First-principles data

With SCAN+rVV10, we obtain for the (001) surface of CaMg4Pd2 (P42/mnm) (6.6 Å film) (remark: doubtful: it includes the strain energy of another functional's geometry) a surface energy γ of 1.10 J/m^2.
With r²SCAN, we obtain for the (100) surface of Zr2Ni2Sb (P4/mbm) (10.2 Å film) a surface energy γ of 1.75 J/m^2.
With HISS, we obtain for the (100) surface of AgInSe2 (Pna21) (11.0 Å film) (remark: doubtful: it includes the strain energy of another functional's geometry) a surface energy γ of 0.36 J/m^2.
With HSE06, we obtain for the (110) cubic LaO surface (I-43m) (10.5 Å thick film) (remark: doubtful: it includes the strain energy of another functional's geometry) a surface energy γ of 0.70 J/m^2.
Calculations on the (010) monoclinic ordered Bi2S2.5Se0.5 surface (C2/m) (8.1 Å thick film) with PBEsol+D3 (remark: doubtful: it includes the strain energy of another functional's geometry) yield a surface energy γ of 0.48 J/m^2.
With vdW-DF, we obtain for the (110) surface of CrMnAl2 (P4mm) (8.2 Å film) (remark: doubtful: it includes the strain energy of another functional's geometry) a surface energy γ of 1.66 J/m^2.
With r2SCAN+rVV10, we obtain for the (010) monoclinic Mg2C3 surface (C2/m) (14.0 Å thick film) (remark: doubtful: it includes the strain energy of another functional's geometry) a surface energy γ of 0.95 J/m^2.
Calculations on the (11-20) surface of Zr2In (P63/mmc) (10.0 Å film) with LDA (remark: doubtful: it includes the strain energy of another functional's geometry) yield a surface energy γ of 1.68 J/m^2.
With HSE06, we obtain for the (110) tetragonal AuPb3 surface (I-42m) (8.5 Å thick film) (remark: doubtful: it includes the strain energy of another functional's geometry) a surface energy γ of 0.44 J/m^2.
With PBEsol, we obtain for the (110) tetragonal Nb2FePd surface (P4/mmm) (6.0 Å thick film) a surface energy γ of 2.34 J/m^2.
With PBEsol, we obtain for the (11-20) rhombohedral MgPb3S4 surface (R-3m) (8.1 Å thick film) a surface energy γ of 0.37 J/m^2.
Calculations on the (11-20) rhombohedral CoPdNi2 surface (R3m) (3.8 Å thick film) with PET-OMat-S (machine-learned potential) yield a surface energy γ of 2.00 J/m^2.
Calculations on the (11-20) trigonal AlBNP surface (P3m1) (4.7 Å thick film) with WC (remark: doubtful: it includes the strain energy of another functional's geometry) yield a surface energy γ of 1.51 J/m^2.
With MACE-MPA-0 (machine-learned potential), we obtain for the (11-20) hexagonal SrPtZn surface (P-6m2) (4.3 Å thick film) a surface energy γ of 0.71 J/m^2.
Calculations on the (100) tetragonal ordered LaP0.2Sb0.8 surface (I4/mmm) (9.0 Å thick film) with HSE06 (remark: doubtful: it includes the strain energy of another functional's geometry) yield a surface energy γ of 0.96 J/m^2.
With HSE06, we obtain for the (100) tetragonal In2Ga2BAs5 surface (I-4m2) (7.9 Å thick film) (remark: doubtful: it includes the strain energy of another functional's geometry) a surface energy γ of 0.51 J/m^2.
With LDA, we obtain for the (110) surface of InSn3Se4 (P4/mmm) (8.9 Å film) (remark: doubtful: it includes the strain energy of another functional's geometry) a surface energy γ of 0.37 J/m^2.
Calculations on the (10-10) hexagonal Y3MnAl3Ge2 surface (P-62m) (11.9 Å thick film) with HISS (remark: not the ground state; doubtful: it includes the strain energy of another functional's geometry) yield a surface energy γ of 1.27 J/m^2.
With HSE06, we obtain for the (100) tetragonal HfNi2Si2 surface (P4/nmm) (3.7 Å thick film) (remark: doubtful: it includes the strain energy of another functional's geometry) a surface energy γ of 2.02 J/m^2.
With PET-MAD-S 1.6 (machine-learned potential), we obtain for the (0001) rhombohedral Ta4Mo surface (R-3m) (4.7 Å thick film) a surface energy γ of 3.42 J/m^2.
With HSE06, we obtain for the (100) tetragonal La2Ni2Sn surface (P4/mbm) (11.2 Å thick film) (remark: doubtful: it includes the strain energy of another functional's geometry) a surface energy γ of 1.07 J/m^2.
With r²SCAN, we obtain for the (110) tetragonal TiMoN surface (I41md) (4.4 Å thick film) a surface energy γ of 2.86 J/m^2.
With HSE06, we obtain for the (110) orthorhombic Ti3GeC surface (Cmcm) (6.0 Å thick film) (remark: doubtful: it includes the strain energy of another functional's geometry) a surface energy γ of 2.60 J/m^2.
Calculations on the (010) surface of TiNiGe (Pnma) (7.4 Å film) with PBEsol yield a surface energy γ of 2.46 J/m^2.
Calculations on the (11-20) rhombohedral Sr2AuAl surface (R3m) (6.7 Å thick film) with HSE06 (remark: doubtful: it includes the strain energy of another functional's geometry) yield a surface energy γ of 0.64 J/m^2.
Calculations on the (10-10) hexagonal HfMn2 surface (P63/mmc) (4.2 Å thick film) with r²SCAN (remark: doubtful: the cell isn't fully relaxed) yield a surface energy γ of 2.09 J/m^2.
Calculations on the (100) surface of Nb2Rh (I4/mcm) (6.2 Å film) with SevenNet-0 (machine-learned potential) yield a surface energy γ of 2.10 J/m^2.
Calculations on the (111) cubic Ti6CSb2 surface (Fm-3m) (9.6 Å thick film) with r2SCAN+D3(BJ)+SOC (remark: doubtful: it includes the strain energy of another functional's geometry) yield a surface energy γ of 1.84 J/m^2.
With SevenNet-0 (machine-learned potential), we obtain for the (110) cubic TiMnCoGe surface (F-43m) (8.1 Å thick film) a surface energy γ of 1.33 J/m^2.
With PBEsol, we obtain for the (100) tetragonal LaRuGe surface (P4/nmm) (8.6 Å thick film) a surface energy γ of 1.28 J/m^2.
With r²SCAN, we obtain for the (101) tetragonal Ti3Ru2Pt surface (P4/mmm) (8.8 Å thick film) a surface energy γ of 2.50 J/m^2.
With PBEsol, we obtain for the (10-10) trigonal Fe6Co5Ni surface (P-3m1) (3.4 Å thick film) a surface energy γ of 2.81 J/m^2.